- thermal atomic layer deposition of Ir on Ir(211) from Ir(acac)(CO)2 and SiH4, with the metal precursor dosed first, doses: 10 Pa for 2 s then 100 Pa for 10 s, with 5 s purges, acac: acetylacetonate: a mean-field microkinetic model on optB88-vdW//rev-vdW-DF2 (worse than guessing on published processes) (remark: this model missed its lab check; every site acts as a step edge in the model; the precursor already loosens a ligand as it lands; the model has no sink for the precursor's carbon, so any that stays limits growth; no growth of Ir, with solid SiC favoured; that may be false, as this functional puts deposition too far uphill; not yet steady) net Ir growth per cycle (200 °C) 0.066 atoms/nm²
- thermal IrSi ALD on IrSi(011) (Si termination, b < a < c) with Ir(CH2CHCH2)(CO)3 precursor followed by SiH2Cl2 co-reactant, doses: 10 Pa for 2 s then 100 Pa for 10 s, with 5 s purges: a mean-field microkinetic model on rev-vdW-DF2 (worse than guessing on published processes) (remark: this model missed its lab check; growth from the precursor alone may be false; the model has no sink for the precursor's carbon, so any that stays limits growth; self-limited growth, off the film's composition, with solid C favoured; not yet steady) net Ir growth per cycle (200 °C) 0.19 atoms/nm², net Si growth per cycle (200 °C) 0.019 atoms/nm²